Simulation summary

Formula; Space group; Case; Theory; Remark; Result; observed
tetragonal ordered Sn0.125Si0.875; P-4m2, #115; -; PET-OMAD-S (machine-learned potential); -; mean atomic volume 21.6 Å^3/atom; -
trigonal Zr2O; P-3m1, #164; -; EV93; -; DOS within ~0.4 eV of EF 0.360 states/eV per atom; -
tetragonal InGeGaTe3; I4mm, #107; +1% isotropic strain within the (100) plane; HSE06; -; mean atomic volume 28.2 Å^3/atom; -
cubic scandium bromide (ScBr3); Pm-3m, #221; -; HISS; -; computed band gap Eg 3.62 eV; ScBr3 (R-3): optical gap = 3.5 eV (p to d band edge, approximate, optical absorption)
Ga4Bi2AsSb; P3m1; -; r2SCAN; -; mean atomic volume 28.8 Å^3/atom; -
PtAlSn; F-43m; -; PBEsol; -; elastic Debye temperature θD 240.3 K; -
MgTiO3; R3c; on the lattice of MgSnO3; HSE06+BSE; -; "binding energy E_bind of the lowest momentum-direct exciton 1.123 eV; E_opt (first bright exciton) 4.049 eV; real part of the complex refractive index at 589 nm with excitonic effects 2.215"; unstrained MgTiO3 (geikielite (hexagonal), R-3): refractive index = 2.19 (mean index)
ZrSnBr8; P2; -; r2SCAN+D3(BJ)-ATM; -; mean atomic volume 32.8 Å^3/atom; -
monoclinic Be4S3O; Cm, #8; -; PBEsol; -; mean atomic volume 12.2 Å^3/atom; -
Sb2Ga3BP6; Pmm2; -; r2SCAN; without LO-TO splitting; highest-frequency Γ mode without LO–TO splitting 632 cm⁻¹; -
cubic Ba2TiSnO6; Fm-3m, #225; -; AM05; -; enthalpy of formation -2.84 eV atom⁻¹; -
hexagonal AgAlB4; P6/mmm, #191; -; MACE-MPA-0 (machine-learned potential); doubtful: the cell is unstable against strain in DFT; "elastic stiffness constant C11 371.3 GPa; elastic stiffness constant C12 159.3 GPa; elastic stiffness constant C13 135.2 GPa; elastic stiffness constant C33 339.8 GPa; elastic stiffness constant C44 -41.88 GPa"; -